Computed values

As2Ni3Sb2(010) (space group P21/c), d_slab = 12.7 Å by BLYP (remark: doubtful: it includes the strain energy of another functional's geometry) -> surface energy 0.45 J/m2
Na4Se4Sn(001) (space group P-421c), d_slab = 7.3 Å by r2SCAN meta-GGA -> surface energy 0.36 J/m2
Hf2NiZr(110) (space group P4/mmm), d_slab = 6.7 Å by r2SCAN+rVV10 -> surface energy 2.01 J/m2
lithium superoxide(001) (space group Pbca), d_slab = 7.4 Å by PBEsol+D3(BJ) (remark: doubtful: it includes the strain energy of another functional's geometry) -> surface energy 0.64 J/m2
CdCl2F2Rb2(100) (space group I4/mmm), d_slab = 11.4 Å by r2SCAN+D3(BJ)-ATM -> surface energy 0.38 J/m2
Ni2SnTi2(100) (space group P42/mnm), d_slab = 10.1 Å by HISS (remark: doubtful: it includes the strain energy of another functional's geometry) -> surface energy 2.17 J/m2
Co3TaTi2(001) (space group Imma), d_slab = 17.6 Å by PET-OMat-S (machine-learned potential) -> surface energy 2.03 J/m2
AsGaIn2Sb2(100) (space group I-4m2), d_slab = 11.0 Å by MACE-MPA-0 (machine-learned potential) -> surface energy 0.44 J/m2
B2Fe2N3Y3(100) (space group I4/mmm), d_slab = 6.8 Å by GGA-PBEsol -> surface energy 2.42 J/m2
barium zinc oxysulfide(100) (space group Pca21), d_slab = 9.4 Å by SevenNet-l3i5 (machine-learned potential) -> surface energy 0.32 J/m2
NiPd3(100) (space group I4/mmm), d_slab = 3.8 Å by MEAM (force field) -> surface energy 1.71 J/m2
BaRh2Zn2(100) (space group I4/mmm), d_slab = 4.5 Å by PET-OMat-S (machine-learned potential) -> surface energy 0.79 J/m2
AuIn (space group P63/mmc), (10-10) surface, 14.9 Å film by DFT-LDA (remark: doubtful: it includes the strain energy of another functional's geometry) -> surface energy 0.91 J/m2
barium iridate(10-10) (space group P63mc), d_slab = 9.9 Å by HISS (remark: doubtful: it includes the strain energy of another functional's geometry) -> surface energy 0.50 J/m2
FeNi5(010) (space group Cmmm), d_slab = 5.2 Å by HSE06 hybrid DFT (remark: doubtful: it includes the strain energy of another functional's geometry) -> surface energy 1.98 J/m2
chalcopyrite silver indium diselenide(110), d_slab = 10.7 Å by SevenNet-0 (machine-learned potential) -> surface energy 0.24 J/m2
Mo6Nb(0001) (space group R-3m), d_slab = 6.4 Å by r2SCAN meta-GGA -> surface energy 3.41 J/m2
N5TiZr4(110) (space group I4/m), d_slab = 10.0 Å by MACE-MPA-0 (machine-learned potential) -> surface energy 2.07 J/m2
HgSiTe4Tl2(001) (space group I-42m), d_slab = 17.5 Å by HISS (remark: doubtful: it includes the strain energy of another functional's geometry) -> surface energy 0.65 J/m2
O6SnSr2Zr(010) (space group P21/c), d_slab = 5.8 Å by r2SCAN+D3(BJ)-ATM -> surface energy 1.40 J/m2
CuMg2Y2(100) (space group Ibam), d_slab = 6.4 Å by HSE06 hybrid DFT (remark: doubtful: it includes the strain energy of another functional's geometry) -> surface energy 1.13 J/m2
CoGaMo(100) (space group I4mm), d_slab = 11.0 Å by PET-OMat-S (machine-learned potential) -> surface energy 2.39 J/m2
sodium tetrathiotantalate(100) (space group I-42m), d_slab = 6.2 Å by HSE06 hybrid DFT -> surface energy 0.20 J/m2
In2SSe(110) (space group Pmn21), d_slab = 7.6 Å by HSE06 hybrid DFT -> surface energy 0.45 J/m2
SbSc2(101) (space group P4/nmm), d_slab = 3.7 Å by r2SCAN meta-GGA -> surface energy 1.47 J/m2
In2HfO5 (space group Cmcm), (001) surface, 10.7 Å film by HSE06 hybrid DFT -> surface energy 1.09 J/m2
Mo2V2W(0001) (space group R-3m), d_slab = 8.9 Å by MACE-MPA-0 (machine-learned potential) -> surface energy 3.37 J/m2
Al3CuFe2(110) (space group P4/mmm), d_slab = 6.1 Å by DFT-LDA (remark: doubtful: it includes the strain energy of another functional's geometry) -> surface energy 2.34 J/m2
C4Ta2TiW(100) (space group I-4m2), d_slab = 8.8 Å by r2SCAN+SOC (remark: doubtful: it includes the strain energy of another functional's geometry) -> surface energy 1.56 J/m2
Ag2CaZn2(100) (space group I4/mmm), d_slab = 8.2 Å by GGA-PBEsol -> surface energy 0.92 J/m2
Bi3GaO6(001) (space group P21/c), d_slab = 4.1 Å by HSE06 hybrid DFT (remark: doubtful: it includes the strain energy of another functional's geometry) -> surface energy 0.65 J/m2
AlIn2Sb3(010) (space group Cm), d_slab = 5.8 Å by GGA-PBEsol -> surface energy 0.27 J/m2